| compound | case | theory | remark | result |
|---|---|---|---|---|
| 4H-silicon carbide | Mn-for-Si substitution (Mn_Si), 4H, Si(k) site, charge state -2, 5 unpaired electrons, free-carrier scattering neglected, defect concentration 1 × 10²⁰ cm⁻³, directionally averaged | HSE06 (partly with r²SCAN force constants) + T-matrix and Boltzmann transport | the same calculation in r2SCAN missed its lab check on dopants that give free carriers; the defect's scattering is probably a little low; leaves out scattering by the defect's spin or reorientation | lattice thermal conductivity reduction at 300 K 53 %; additional thermal resistivity at 300 K 2.4 m K/kW |
| the reaction SiClN(CH3)2* → SiN(CH3)2* + Cl* on Co/Si-terminated CoSi(100) | - | harmonic transition-state theory on rev-vdW-DF2 | this method missed its lab check on barriers; the saddle has no imaginary mode on a rigid slab; an earlier saddle may be higher | lg(k_fwd/s⁻¹) at 200 °C 9.3; lg(k_fwd/s⁻¹) at 300 °C 10.1; lg(k_fwd/s⁻¹) at 400 °C 10.6 |